Computed values

PBE predicts that corundum-type In2O3 (space group R-3c) ((0001) plane strained biaxially by +3.6%) has a lowest ω_opt(Γ) (< 0 if imaginary) of 111.1 cm⁻¹.
r²SCAN+D3(BJ) predicts that MoW3S2Te6 (space group Pm) (-1.2% uniaxial strain parallel to [100]) (remark: doubtful: the result may have an error that comes from the set-up or the analysis) has a distance from W to its farthest first-shell neighbor of 2.821 angstrom.
LDA gives Pb3Sb (space group Pm) a lowest ω_opt(Γ) (< 0 if imaginary) of 12.53 cm⁻¹.
PBE gives TiPtSiGe (space group Pmn21) (+2% uniaxial strain along [100]) an elastic strain energy of 2.144 meV atom⁻¹ and an applied uniaxial stress (σ > 0 for tension) of 2.212 GPa.
r2SCAN gives CrNb2Sr3O9 (space group P-3m1) a maximum atom-resolved spin moment of 2.630 μB.
LDA gives ScY3O6 (space group R3) (+1% equibiaxial strain in (10-10), other strain components zero) an elastic strain energy of 2.805 meV atom⁻¹ and an average of the two in-plane principal stresses (tension taken as positive) of 3.356 GPa.
SevenNet-0 (machine-learned potential) predicts that ordered GaP0.5As0.5 (space group P3m1) (keeping the In2PAs lattice) (remark: without LO-TO splitting) has a highest optical phonon frequency at Γ of 277 cm⁻¹.
PET-OMat-S (machine-learned potential) gives VHfSe4 (space group Cmmm) (remark: without LO-TO splitting) a highest optical phonon frequency at Γ of 267 cm⁻¹.
PBE gives AlFeLa2O6 (space group P4/mmm) (at a pressure of 10 GPa) a volumetric strain of -4.645 %.
PBE predicts that GaCaLiAs2 (space group P3m1) (-3.6% equibiaxial strain in (0001), other strain components zero) has an elastic strain energy of 22.93 meV atom⁻¹ and an average of the two in-plane principal stresses (tension taken as positive) of -5.011 GPa.
PET-OMat-S (machine-learned potential) gives Sn3Ag12Sb (space group Pmm2) a V/N of 19.6 Å³/atom.
r2SCAN predicts that Al3Sn (space group Pm-3n) (on the lattice of Zr3Sn) (remark: doubtful) has a density of states N(E) averaged over approximately EF ± 0.2 eV of 0.580 states/eV per atom.